Calculated properties

## trimethylsilylated α-cristobalite SiO2(101) (2.4 OSiMe3/nm², 2.4 OH/nm²), surface Si atom (bonded to O and 2 C, and to F of the adsorbate; 1.5 Å below the adsorbate-free surface's top heavy atom) beside reacted F2 (split into F (on Si) and CH3F (with CH3 from the slab, with no bond to the surface)), θ = 0.61 nm⁻²
r²SCAN on r²SCAN+rVV10 geometries results
remark: one of several forms of this termination; other products may be lower
net Bader charge of the silicon atom in the ground state: 3.01 e
Bader charge on Si in the core-hole state, including the charge of the hole: 2.54 e

## Si [Fd-3m], cleavage through a sheet of In on Si sites in the (100) plane, 1.69 In per nm² or 1 per 4 primitive cells of the plane, neutral cell, cut between atomic planes 1.36 Å apart
r2SCAN meta-GGA results
traction at a rigid opening displacement of 0.25 Å: 17.5 GPa
traction at a rigid opening displacement of 0.45 Å: 25.8 GPa
traction at a rigid opening displacement of 0.65 Å: 28.5 GPa
traction at a rigid opening displacement of 0.9 Å: 25.9 GPa
traction at a rigid opening displacement of 1.4 Å: 16.8 GPa
traction at a rigid opening displacement of 2.2 Å: 6.10 GPa

## bare W(110), reaction [C6H5N]H* + Hf(OiPr)4 → [C6H5N]Hf(OiPr)3* + iPrOH (Hf(OiPr)4 = tetraisopropoxohafnium) at a full inhibitor layer of aniline (bound by aniline → C6H6N* + ½ H2; 2.0 per nm²), 1.48 nm² cell
r²SCAN+rVV10 results
remark: not checked against measurements
ETS relative to the separated reactants: -1.42 eV
activation energy from the adsorbed state: 0.66 eV
ΔE_rxn (separated reactants → adsorbed products): -1.57 eV
E(separated products) − E(separated reactants): -1.39 eV

## amorphous InGaZnO4 with 6.9 OH per nm², C atom (in C5H8InO3; bonded to 3 H and C; one of 2 alike) of the adsorbed product of the step O-In(acac)2* + H2O → O-In(OH)(acac)* + Hacac (earlier: In(acac)3 binds at O-H and loses acac as Hacac), coverage 0.86 per nm²
HSE06 ΔSCF on r²SCAN+rVV10 geometries results
remark: its lab check passed, but had no case like this; one small patch, and a learned potential made the glass; the surface is metastable, as it has a lower form; the product may have lower forms
binding energy Eb of the carbon 1s level with respect to the vacuum level of the surface without adsorbates (calibrated to one measured line): 289.82 eV

## gas-phase dissociative ionization e⁻ + GaMe(OMe)2 → Ga(OMe)2 + CH3⁺ + 2 e⁻
B2GP-PLYP-D3(BJ)//ωB97X-D3(BJ) results
remark: not checked against measurements
thermodynamic threshold (T = 0 K): 12.97 eV

## the gas-phase dissociation Zr(MeCp)2Me(OMe) → Zr(MeCp)2Me + OCH3
B2GP-PLYP-D3(BJ)//ωB97X-D3(BJ) results
remark: not checked against measurements
bond dissociation energy D_0: 4.46 eV

## iridium–platinum neutral-atom pair in isolation, lowest-energy state found, with respect to the isolated atoms
scalar-relativistic PBE0 results
remark: not checked against measurements
interaction potential at an internuclear distance of 1 Å: 317.0 eV

## the reaction cyclo[CCH(O)CHCH2CHCH]* → cyclo[CCH(O)CHCHCHCH]* + H* on Ir(211)
rev-vdW-DF2 results
remark: this method missed its lab check
reaction barrier measured from the adsorbed reactant: 0.60 eV

## perovskite SrTiO3 with 1 Y for Ti and 1 Ta for Ti in 8 formula units, lowest arrangement found, stress-free, space group P1, pseudocubic axes a ≤ b ≤ c, single domain at 0 K and fixed strain
DFT (PBEsol) results
remark: the same calculation in r2SCAN+rVV10 missed its lab check; the cell is polar, so this may be a frozen ferroelectric's response; omits the quantum motion that keeps real SrTiO3 non-polar
lowest principal static dielectric constant: 38.2
second-largest eigenvalue of the total (electronic + ionic) dielectric tensor: 68.4
largest principal component of the total (electronic + ionic) static dielectric tensor: 69.4

## HfZrO4 [No. 7], Ga_Hf, spin state with total moment 0 μB for defect charge -1 and 1 μB for defect charge -2
HISS results
remark: one charge is never the lowest (negative U); the host itself traps this carrier about as well; this method missed its lab check
(−/2−) charge transition level above the VBM: 6.20 eV
(−/2−) charge transition level below the CBM: 0.30 eV

## gas-phase abstraction pathway from TaBr5 + CH3 to TaBr4 + CH3Br
r²SCAN-D4//ωB97X-D3(BJ) results
remark: the same calculation in ωB97M-V missed its lab check on activation energies; strong spin-orbit coupling is left out
298 K activation enthalpy for the doublet channel measured from the separated-reactant asymptote: 11.1 kJ/mol

## bare Ru(0001), reaction RuO4 → RuO3* + O* at a full inhibitor layer of aniline (bound by aniline → C6H6N* + ½ H2; 1.9 per nm²), 1.57 nm² cell, gas at 10 Pa
transition-state theory on r²SCAN+rVV10 results
remark: not checked against measurements; an upper limit; with estimated vibrations
lg of the reactive collision probability at the surface at 250 °C: 0.0